* Hf2CO [R-3m]: DFT-PBE bulk elastic modulus 205 GPa
* CuNiCo [Imm2]: PET-OMat-S (machine-learned potential) bulk elastic modulus 180 GPa
* Nb2YLaO8 [C2]: SevenNet-0 (machine-learned potential) bulk elastic modulus 109 GPa
* GaVO3 [R32]: PET-OMat-S (machine-learned potential) bulk elastic modulus 195 GPa
* ordered CdS0.2Se0.8 [Imm2]: PET-OMat-S (machine-learned potential) bulk elastic modulus 46 GPa
* BiSb3Se2Te2S2 [Cm]: PET-OMAD-S+D3(BJ) (machine-learned potential) bulk elastic modulus 42 GPa
* MgZn2S2Se [P3m1]: PET-OMAD-S+D3(BJ) (machine-learned potential) bulk elastic modulus 68 GPa
* Ti5CN4 [Immm]: SevenNet-0 (machine-learned potential) bulk elastic modulus 285 GPa
* ordered Al0.6In0.4P0.6Sb0.4 [Cm]: PET-MAD-S 1.6 (machine-learned potential) bulk elastic modulus 61 GPa
* In2Al2P3As [Pmm2]: DFT-PBE bulk elastic modulus 67 GPa
* NiTiGe2 [Pmn21]: PET-OMat-S (machine-learned potential) bulk elastic modulus 111 GPa
* ordered HfGe1.5Si0.5N4 [R-3m]: SevenNet-l3i5 (machine-learned potential) bulk elastic modulus 222 GPa
* ordered Ga0.5Al0.5ScO3 [R3]: MACE-MPA-0 (machine-learned potential) bulk elastic modulus 175 GPa
* WPN [P3m1]: DFT (r2SCAN) bulk elastic modulus 259 GPa
* wurtzite AlN [P63mc]: r²SCAN+D3(BJ) bulk elastic modulus 214 GPa [measured: bulk modulus 202 GPa (wurtzite)]
* Mn2AgAl [P4/mmm]: DFT (LDA) (remark: not the ground state) bulk elastic modulus 134 GPa
* ordered In0.8Al0.2As0.2P0.6Sb0.2 [P1]: PET-OMAD-S (machine-learned potential) bulk elastic modulus 59 GPa
* ordered Ta0.5Nb0.5 [Pm-3m]: optB88-vdW bulk elastic modulus 182 GPa
* ordered ZnS0.2Se0.6Te0.2 [Imm2]: SevenNet-l3i5 (machine-learned potential) bulk elastic modulus 57 GPa
* zincblende Si0.5Ge0.5: DFT-PBEsol bulk elastic modulus 82 GPa
* ordered In0.5Ga0.5Se0.5Te0.5 [P3m1]: PBE+D3(BJ) bulk elastic modulus 27 GPa
* NbTi3N4 [Cmmm]: PET-OMAD-S (machine-learned potential) bulk elastic modulus 267 GPa
* Ni7Pt5Fe4 [Cmm2]: PET-OMat-S (machine-learned potential) bulk elastic modulus 137 GPa
* ZnLi2Si2O6 [P2]: MACE-MPA-0 (machine-learned potential) bulk elastic modulus 93 GPa
* Pt3CoHf2Si4 [Cm]: PET-OMat-S (machine-learned potential) bulk elastic modulus 181 GPa
* ordered Hf0.5Ti0.5Cl4 [P2]: PET-MAD-S 1.6+D3(BJ) (machine-learned potential) bulk elastic modulus 13 GPa
* ZnCo4FeO8 [R3m]: MACE-MPA-0 (machine-learned potential) bulk elastic modulus 132 GPa
* ordered CsPbI0.5Cl1.5Br [Fmmm]: SevenNet-0 (machine-learned potential) bulk elastic modulus 20 GPa
* PtHfSSe3 [Pm]: DFT (LDA) bulk elastic modulus 51 GPa
* hexagonal GaN: DFT-PBEsol bulk elastic modulus 189 GPa [measured: bulk modulus 204 GPa (300 K)]
* BiAl3O6 [R3]: DFT-PBEsol bulk elastic modulus 187 GPa
* ordered NiS0.5Se0.5 [P-6m2]: DFT-PBEsol bulk elastic modulus 148 GPa